Simulation summary

HSE06 hybrid DFT predicts that Sn at the Bi position in Bi2 O21 S6 (space group P-1) (Wyckoff site 2i, x = 0.33, y = 0.41, z = 0.72) has a transition level (+/−) above E_v of 2.42 eV and a transition level (+/−) below E_c of 3.59 eV. HSE06 hybrid DFT predicts that H in an interstitial position in Br7 S1 Ta3 (space group Cm) has a donor level (+/0) above E_v of 0.40 eV, a donor level (+/0) below E_c of 1.18 eV, an acceptor level (0/−) above E_v of 1.31 eV and an acceptor level (0/−) below E_c of 0.28 eV. HSE06 hybrid DFT gives Sb at the Sn position in beta-tin(II) tetraborate (remark: further charges may be stable) a donor level (+/0) above E_v of 3.18 eV, a donor level (+/0) below E_c of 1.61 eV, an acceptor level (0/−) above E_v of 3.87 eV and an acceptor level (0/−) below E_c of 0.92 eV. HSE06 hybrid DFT gives H in an interstitial position in 4BS (pentalead tetraoxide sulphate) a transition level (+/−) above E_v of 2.86 eV and a transition level (+/−) below E_c of 0.58 eV. r2SCAN with HSE06 band edges gives antisite Ca on the Mo sublattice in scheelite-type calcium molybdenum oxide a transition level (2−/4−) above E_v of 3.03 eV and a transition level (2−/4−) below E_c of 1.85 eV. PBE0 predicts that a complex of an In vacancy and Al at the Ga position in indium gallium zinc oxide (space group P2/m) (modeled as an ordered alloy) (remark: Al_Ga–v_In(-2) can rearrange into a lower defect; Al_Ga–v_In can rearrange into a lower defect) has a triple acceptor level (2−/3−) above E_v of 1.87 eV. HSE06 hybrid DFT predicts that antisite Al on the Cu sublattice in Al2 Cu2 S3 Se1 (space group C2) has a transition level (2+/0) above E_v of 1.73 eV, a transition level (2+/0) below E_c of 1.12 eV, a transition level (0/2−) above E_v of 2.75 eV and a transition level (0/2−) below E_c of 0.10 eV. HSE06 hybrid DFT gives a La self-interstitial in LaTa3O9 (lanthanum tantalum oxide) (space group C2/m) (remark: further charges may be stable) a triple donor level (3+/2+) above E_v of 3.79 eV, a triple donor level (3+/2+) below E_c of 0.00 eV, a double donor level (2+/+) above E_v of 3.79 eV, a double donor level (2+/+) below E_c of 0.00 eV, a donor level (+/0) above E_v of 3.79 eV and a donor level (+/0) below E_c of 0.00 eV. r2SCAN+rVV10 with HSE06 band edges predicts that Sr on Ag's site in Rb2AgAs3Se6 (space group P21/c) (remark: further charges may be stable) has a transition level (+/−) above E_v of 1.32 eV and a transition level (+/−) below E_c of 0.82 eV. DD-RSH-CAM gives Mg at the Al position in Al2 Si1 Te1 (space group I-42d) (remark: further charges may be stable) an acceptor level (0/−) above E_v of 0.58 eV and an acceptor level (0/−) below E_c of 1.07 eV. r2SCAN+rVV10 with HSE06 band edges predicts that a S vacancy in Ag1 Bi1 P2 S6 (space group P-1) (Wyckoff site 2i, x = 0.18, y = 0.82, z = 0.08) (remark: further charges may be stable) has a transition level (2+/0) above E_v of 0.48 eV, a transition level (2+/0) below E_c of 1.43 eV, a transition level (0/2−) above E_v of 1.59 eV and a transition level (0/2−) below E_c of 0.32 eV. r2SCAN with HSE06 band edges predicts that F on O's site in AgMnO4 (space group P21/c) (site 4e at 0.23 0.56 0.48) has an acceptor level (0/−) above E_v of 1.12 eV and an acceptor level (0/−) below E_c of 0.32 eV. HSE06 hybrid DFT predicts that interstitial Sb in Ga3AlSb4 (space group P-43m) has a donor level (+/0) above E_v of 0.59 eV, a donor level (+/0) below E_c of 0.47 eV, an acceptor level (0/−) above E_v of 0.73 eV and an acceptor level (0/−) below E_c of 0.34 eV. r2SCAN with HSE06 band edges predicts that Li on Ca's site in Ba2CaF6 (space group Immm) (remark: further charges may be stable) has an acceptor level (0/−) above E_v of 2.67 eV and an acceptor level (0/−) below E_c of 5.99 eV. HSE06 hybrid DFT predicts that Hf vacancy in monoclinic HfO2 (space group P21/c) (remark: further charges may be stable) has a donor level (+/0) above E_v of 0.62 eV, a donor level (+/0) below E_c of 5.10 eV, a transition level (0/4−) above E_v of 1.97 eV and a transition level (0/4−) below E_c of 3.74 eV. r2SCAN with HSE06 band edges predicts that S on O's site in Sr(NO3)2 (space group Pa-3) (remark: further charges may be stable) has a transition level (2+/0) above E_v of 1.21 eV and a transition level (2+/0) below E_c of 4.67 eV.